ZrN (space group Fm-3m, no. 225), Ga solute, chemical potentials bounded by the elemental phases or spontaneous vacancy formation, competing compounds not considered; RPBE on r²SCAN geometries (remark: the same calculation in r2SCAN missed its lab check); equilibrium activation energy for diffusion by the N vacancy mechanism, relative to its most stable site (Zr-rich limit) 2.81 eV; activation energy for N-vacancy-mediated diffusion at equilibrium under N-rich conditions, referenced to the most stable site 8.09 eV
TiN (space group Fm-3m, no. 225), In solute, chemical potentials bounded by the elemental phases or spontaneous vacancy formation, competing compounds not considered; PBEsol on r²SCAN geometries (remark: the same calculation in r2SCAN missed its lab check; this route is in doubt); equilibrium activation energy for diffusion by the N vacancy mechanism, relative to its most stable site (Ti-rich limit) 6.17 eV; activation energy for N-vacancy-mediated diffusion at equilibrium under N-rich conditions, referenced to the most stable site 13.79 eV
NbN (space group P-6m2, no. 187), Pd solute, chemical potentials bounded by the elemental phases or spontaneous vacancy formation, competing compounds not considered; optB86b-vdW on r²SCAN geometries (remark: the same calculation in r2SCAN missed its lab check; this route is in doubt); equilibrium activation energy for diffusion by the N vacancy mechanism, relative to its most stable site (Nb-rich limit) 6.94 eV; activation energy for N-vacancy-mediated diffusion at equilibrium under N-rich conditions, referenced to the most stable site 14.95 eV